DFT results

With PBE, we obtain for a (100)-oriented MnP-type NiSi surface [#62] (5.1 Å film) an electron work function of 4.80 eV. Measurements on NiSi (Pnma) find a work function of 4.82 eV.
Calculations on the (110) surface of L10 NiFe [P4/mmm] (10.5 Å film) with PBEsol yield an electron work function of 4.72 eV.
With LDA, we obtain for the (11-20) surface of ScCoTeSe [P3m1] (3.7 Å film) an electron work function of 4.69 eV.
With optB88-vdW, we obtain for a (100)-oriented TiCrO4 surface [#65] (6.4 Å film) an electron work function of 6.26 eV.
Calculations on a (100)-oriented TiNbO4 surface [#113] (4.7 Å film) with LDA yield an electron work function of 4.44 eV.
With PBEsol, we obtain for a (100)-oriented PdNi surface [#12] (4.3 Å film) an electron work function of 5.21 eV.
Calculations on a (001)-oriented NiB surface [#63] (7.4 Å film) with PBEsol yield an electron work function of 5.26 eV.
Calculations on the (11-20) surface of TiO [P-6m2] (8.4 Å film) with LDA yield an electron work function of 3.48 eV. Experimentally, TiO (phase not stated) has a work function of 4.7 eV (photoemission spectroscopy).
Calculations on a (0001)-oriented Ti surface [#191] (4.7 Å film) with PBE yield an electron work function of 3.98 eV. In experiments on Ti (hcp, P63/mmc), the work function is 4.45 eV ((0001) face).
Calculations on a (001)-oriented Ag surface [#225] (10.4 Å film) with LDA yield an electron work function of 4.62 eV. In experiments on it, the work function is 4.64 eV (fcc, single crystal, (001) face).
Calculations on the (100) surface of WGe2 [I4/mmm] (8.4 Å film) with PBE yield an electron work function of 4.68 eV.
Calculations on a (001)-oriented C54 TiGe2 surface [#70] (6.6 Å film) with r²SCAN yield an electron work function of 4.03 eV.